{"compound": "SiO2(101) (α-cristobalite, 4.9 single silanols/nm²)", "system": "band of the Si-O stretch of OH bonded to Si (mixed with the motion of the slab's own bonds; one mode per cell) at the reacting site after the step O-H* + Hf(OMe)4 → O-Hf(OMe)3* + MeOH, lateral cell size 1.6 nm²", "method": "GGA-PBEsol", "remark": "the product may have lower forms", "average length of the bonds undergoing the stretching vibration [angstrom]": 1.624}
{"compound": "clean Si(001)-(2×1) surface", "system": "band of the antisymmetric Si-H stretch of SiH3 bonded to Si (one mode per cell) at the reacting site after the step Si2H6(g) → Si2H5* + H* (at the two atoms of one dimer (bare Si and bare C)), lateral cell size 2.4 nm²", "method": "r²SCAN+rVV10", "remark": "the product may have lower forms", "average length of the bonds undergoing the stretching vibration [angstrom]": 1.485, "longitudinal Cartesian force constant between the bonded atoms [eV/Å²]": 16.7}
{"compound": "β-Si3N4(0001) with 6.0 NH2 and 6.0 NH per nm²", "system": "band of the Hf-O stretch of O bonded to C and Hf (mixed with the torsion of NH2 bonded to Si; one mode per cell) at the reacting site after the step N-H* + Hf(MeCp)2Me(OMe) → N-Hf(MeCp)2(OMe)* + CH4, 1.5 nm² cell", "method": "rev-vdW-DF2", "remark": "the product may have lower forms", "average length of the bonds undergoing the stretching vibration [angstrom]": 1.970}
{"compound": "hydroxylated m-HfO2(-111) with 2.3 terminal and 2.3 bridging OH groups per nm²", "system": "band of the Hf-O stretch of OH bonded to Hf and Zn (mixed with the skeletal bend at Zn bonded to C and two O; one mode per cell) at the reacting site after the step O-H* + ZnEt2 → O-ZnEt* + C2H6, lateral cell size 1.3 nm²", "method": "r²SCAN+rVV10", "remark": "the product may have lower forms", "average length of the bonds undergoing the stretching vibration [angstrom]": 2.089, "longitudinal Cartesian force constant between the bonded atoms [eV/Å²]": 9.1, "relative contribution of the named vibration to the band [%]": 55}